First-principles data

gas-phase dissociation HNMe2⁺ → NMe2 + H⁺, parent molecule: dimethylamine; ωB97M-V//ωB97X-D3(BJ) (remark: not checked against measurements); dissociation energy at 0 K: 9.18 eV
substrate-free HfO₂ film with a thickness of 8 cation layers, cut parallel to the (001) plane of the polar Pca21 crystal, polar c axis, 2 O replaced by 2 F apiece on each surface per 26 Å² cell, faces labeled by the as-cut polarization; r²SCAN+rVV10 (remark: not checked against measurements; the film left that phase as it relaxed, and what it became depends on the search); effective coordination number in cation layer 1 (counted from the polarization's positive face): 6.9; effective coordination number in cation layer 2 (counted from the polarization's positive face): 6.8; effective coordination number in cation layer 3 (counted from the polarization's positive face): 6.8; effective coordination number in cation layer 4 (counted from the polarization's positive face): 6.8; effective coordination number in cation layer 5 (counted from the polarization's positive face): 6.8; effective coordination number in cation layer 6 (counted from the polarization's positive face): 6.8
oxygen interstitial (O_i) in amorphous In-Ga oxide with In:Ga = 2:1, local structure when q = 0: peroxide unit, O–Ga/O–In = 1.88/2.39 Å for one O and 1.90/2.23 Å for the other; HSE06 (remark: a learned potential made the glass; not checked against measurements, and a related check on crystals missed; the RPA puts such levels lower in energy; one site in one model); transition level below conduction band (0/-2): 0.75 eV
fourth transition state in the aqueous cleavage of the Si-N bond of Si(NH2)2(OH)-NHSiH3 (a cluster model of silicon nitride) by water (helped by F⁻), 3 further explicit waters, etchant at 1 mol/L, associative path; at this point: H transfer; B3LYP-D4/C-PCM; Si-N distance (bond to the leaving group): 2.058 Å; magnitude of the imaginary frequency: 837 cm-1